| Formula | Symmetry | Case | Theory | Remark | Result |
|---|---|---|---|---|---|
| BeZn2CdS4 | P-42m | - | HISS | - | calculated band gap 3.86 eV |
| lithium indium ditelluride | #164 | +0.75% uniaxial strain along [11-20] | HSE | without LO-TO splitting | highest zone-center phonon frequency 241 cm-1 |
| CsKRb2Li4Te4 | #107 | +1.5% biaxial strain in the (001) plane | GGA-PBEsol | - | energy relative to the unstrained cell 1.456 meV/atom; mean in-plane stress, positive in tension 0.487 GPa |
| Al2B3P4N | R3m | - | r²SCAN | - | formation energy -0.06 eV/atom |
| rutile tungsten(IV) oxide | - | - | GGA-PBEsol | - | density of states within about 0.2 eV of the Fermi level 0.249 states/eV per atom; Drude plasma energy (mean over directions) 4.174 eV; Drude plasma energy (in the basal plane) 3.382 eV; Drude plasma energy (along c) 5.422 eV; resistivity times mean free path, ρλ (mean over directions) 16.54 10⁻¹⁶ Ω m²; resistivity times mean free path, ρλ (in the basal plane) 19.62 10⁻¹⁶ Ω m² |
| GdRhH6 | #166 | - | HSE | - | elastic constant C33 128.5 GPa; elastic constant C44 40.27 GPa; largest spin moment on one atom 6.982 μB; Poisson's ratio (Hill average) 0.238; longitudinal speed of sound in a polycrystal 4.685 km/s; transverse speed of sound in a polycrystal 2.746 km/s |
| BaCaPCl | R3m | - | HSE | - | calculated smallest direct gap 2.212 eV |
| SnGe12Si3 | P3m1 | -3% biaxial strain in the (0001) plane | GGA-PBEsol | - | volume 21.8 Å³/atom |
| Cd4SSe2Te | #160 | +2% biaxial strain in the (10-10) plane | r²SCAN | - | volume 30.0 Å³/atom |
| LuBrI2 | P21/m | on the lattice of LaBrI2 | r²SCAN+D3(BJ) | - | lowest optical phonon at the zone centre (negative if imaginary) 23.54 cm⁻¹; mean electronic relative permittivity 4.818; long-wavelength refractive index (mean over directions) 2.195 |
| NbNi2 | #139 | - | HSEsol | - | density of states within about 0.2 eV of the Fermi level 0.331 states/eV per atom; mean Fermi velocity 5.717 10⁵ m/s |
| InAl2B2N5 | #44 | - | r²SCAN | without LO-TO splitting | highest zone-center phonon frequency 947 cm-1 |